Calculated properties

Within HISS, IrCdRbBr5Cl (P1) is found to have a B_0 of 16 GPa.
Within DFT-HSE06, TaAg2 (Cmcm) is found to have a B_0 of 142 GPa.
Within DFT-PBEsol, ZrHf3N (Pm-3m) is found to have a B_0 of 154 GPa.
Nb4Si3GeS4 (I-42m) was studied in rVV10, where its B_0 equals 127 GPa.
MoWSnS6 (Cm) was studied in rVV10, where its B_0 equals 41 GPa.
In experiments on TaKO3 (Pm-3m), the bulk modulus is 230 GPa. Within DFT-PBEsol, TaKO3 (R-3) is found to have a B_0 of 80 GPa.
Within DFT-PBEsol, Ca3Sn2Cu2As4 (P-3m1) is found to have a B_0 of 51 GPa.
Within rigid-ion Morse (force field), CoMgO2 (P4/mmm) (remark: not the ground state) is found to have a B_0 of 164 GPa.
Within DFT-PBEsol, Pt3AgYb4Sb4 (P-43m) is found to have a B_0 of 87 GPa.
Within GAM, Cs2CdZnF6 (Fm-3m) is found to have a B_0 of 59 GPa.
Ti2Cr (Cmcm) was studied in SevenNet-l3i5 (machine-learned potential) (remark: doubtful: the cell is unstable against strain in DFT), where its B_0 equals 161 GPa.
Within DFT-PBEsol, Zn7P (Fm-3m) is found to have a B_0 of 94 GPa.
Within HISS, Al3MgBa (I-4m2) is found to have a B_0 of 49 GPa.
Within DFT-PBEsol, VZr2Ta2N5 (P-6m2) is found to have a B_0 of 298 GPa.
Within DFT (LDA), Cs2TeO4 (I-42m) is found to have a B_0 of 17 GPa.
RbYSSe (R3m) was studied in PET-OMAD-S+D3(BJ) (machine-learned potential), where its B_0 equals 47 GPa.
Mg2Na2SbAs (P4/nmm) (2/2 SL) was studied in PET-OMat-S (machine-learned potential), where its B_0 equals 29 GPa.
WSi (P4/nmm) was studied in PET-OMAD-S (machine-learned potential), where its B_0 equals 233 GPa.
PbMg2GeAs4 (I-4) was studied in DFT-PBEsol, where its B_0 equals 51 GPa.
V3WC4 (Pmm2) was studied in DFT-PBEsol, where its B_0 equals 321 GPa.
Within CAM-B3LYP, TaLaSr2O6 (R-3) is found to have a B_0 of 131 GPa.
ZnCd3Se2Te2 (P3m1) was studied in Stillinger-Weber (force field), where its B_0 equals 49 GPa.
BiLu2PO8 (C2) was studied in SevenNet-0 (machine-learned potential), where its B_0 equals 138 GPa.
Within DFT-PBEsol, CdAgNaGeSe4 (I-4) is found to have a B_0 of 40 GPa.